Pd3In [Pm-3m, cubic], copper-for-indium substitution, 25% Cu
functional: HSE12s
density of states within about 0.4 eV of the Fermi energy: 0.539 states/eV per atom

MnFe3PtPd [Pmm2, orthorhombic], (110) facet, 8.5 Å film
functional: PBEsol
remark: doubtful
density of states within about 0.2 eV of the Fermi energy: 1.055 states/eV per atom
degree of spin polarisation around EF: -35.27 %
largest on-site spin moment: 3.340 μ_B

La2PtCuGe4 [C2], Zr substituting for La (next to 4 Cu, 10 Ge and 1 Pt), 1 in 8
functional: PBEsol
substitution energy E_sub: 2.10 eV

NpOI [P4/nmm, tetragonal], two-dimensional crystal, 1 layer
functional: LDA+U
calculated Eg: 1.17 eV

BaBi4O6Br2 [I4/mmm, tetragonal], neutral oxygen vacancy defect (next to 4 Bi), 26-atom cell
functional: r²SCAN+D3(BJ)
density of states within about 0.4 eV of the Fermi energy: 0.183 states/eV per atom

scheelite-type LuVO4, strontium-for-lutetium substitution, 1 in 4
functional: r2SCAN
unit cell dimension a: 5.025 Å
lattice constant c: 11.25 Å
avg. dopant–NN distance (8 neighbors): 2.497 Å
change in average atomic volume: 4.679 %

thortveitite (Sc2Si2O7), hydrogen-for-oxygen substitution (site 3 of 3), 1 in 21
functional: HSE06
substitution energy E_sub: 6.85 eV

tetragonal Cr2B, fluorine-for-boron substitution, 1 in 8
functional: LDA
density of states within about 0.4 eV of the Fermi energy: 1.014 states/eV per atom

CaPdNi3B [P6/mmm, hexagonal], carbon-for-boron substitution, 1 in 6
functional: r2SCAN
density of states within about 0.4 eV of the Fermi energy: 0.502 states/eV per atom

MnTe [I-4m2], Se substituting for Te, 1 in 16
functional: PBEsol
unit cell dimension a: 4.368 Å
lattice constant c: 5.966 Å
avg. dopant–NN distance (4 neighbors): 2.471 Å
change in average atomic volume: -1.535 %

SnSiGe2 [Imm2, orthorhombic]
functional: r2SCAN
E_f: 0.09 eV atom⁻¹

Sr4SbTe2Cl [I4/mmm, tetragonal], (100) facet, 6.5 Å film
functional: HSE06
E_vac − E_VBM: 4.26 eV

RbNa5As2 [Immm, orthorhombic]
functional: HSE06
E_f: -0.43 eV atom⁻¹

phi-AgIn2 [I4/mcm, tetragonal], strontium-for-indium substitution, 1 in 16
functional: r2SCAN
density of states within about 0.4 eV of the Fermi energy: 0.359 states/eV per atom

Mg2Cd2ZnS5 [Cm, monoclinic], (010) facet, 8.0 Å film
functional: r2SCAN
electron affinity: 3.55 eV

YAgAl [P-6m2, hexagonal], (11-20) facet, 4.6 Å film
functional: HSE06
remark: doubtful: the cells may differ in a second way, such as a distortion that only some of them made, so their differences needn't come from the stated change
workfunction: 3.61 eV

V3S4 [P63/m], Cl substituting for S (4-fold site), 12.5% Cl
functional: HSEsol
density of states within about 0.4 eV of the Fermi energy: 0.158 states/eV per atom

ZrTiN2 [P4mm, tetragonal], sulfur-for-nitrogen substitution (site 3 of 6), 1 in 24
functional: r2SCAN
unit cell dimension a: 3.168 Å
lattice constant c: 13.39 Å
avg. dopant–NN distance (6 neighbors): 2.410 Å
change in average atomic volume: 2.465 %

Sr2Sb2Te, thin (101)-oriented layer, about 12 Å thick (on the ordered crystal's own axes)
functional: PBEsol
density of states within about 0.2 eV of the Fermi energy: 0.116 states/eV per atom

Nb2Co3Sn, thin (10-10)-oriented layer, about 9 Å thick (on the ordered crystal's own axes), with Rh for the outermost Co
functional: r2SCAN
calculated Eg: 0.00 eV

Mg2TaN3 [C2/m, monoclinic], (010) facet, 13.9 Å film
functional: optPBE-vdW
electron affinity: 4.44 eV

Co2Pt3Cu [P4/mmm, tetragonal], (101) facet, 5.2 Å film
functional: SevenNet-0 (machine-learned potential)
surface energy σ: 1.93 J/m^2

Cd2SnGeAs4 [I-4], (100) surface, 9.0 Å film
functional: HSE06
electron affinity: 4.06 eV

β-Sr2GeN2, (110) facet, 9.7 Å film
functional: r²SCAN+rVV10
surface energy σ: 0.99 J/m^2

Sn3TeSe8 [R-3m], sheet, 1 layer
functional: HSE06+D3(BJ)
calculated Eg: 0.92 eV

β-Bi2Ti4O11, vanadium-for-titanium substitution (site 2 of 2), 1 in 8
functional: PBEsol
substitution energy E_sub: 2.25 eV

Na2Li2PbSb2 [R-3m, rhombohedral], (10-11) facet, 8.4 Å film
functional: PBEsol
calculated Eg: 0.42 eV

Ca2PtPd3Si4 [P-4m2, tetragonal], neutral calcium on the palladium site (4-fold site), 40-atom cell, from the pure elements
functional: HSE06
remark: doubtful: it includes the strain energy of another functional's geometry
defect formation energy: 2.15 eV

Sc5SbSe5 [C2/m]
functional: LDA
remark: doubtful: it includes the strain energy of another functional's geometry
E_f: -1.60 eV atom⁻¹

ZrSi2 [C2/c]
functional: PBEsol
density of states within about 0.4 eV of the Fermi energy: 0.260 states/eV per atom

Rb2Mg3GeP4 [C222], Si substituting for P, 1 in 16
functional: PBEsol
substitution energy E_sub: 2.21 eV

double perovskite La2ZnIrO6, (010) facet, 8.6 Å film
functional: vdW-DF-C09
total magnetic moment per atom: 0.10 μ_B/atom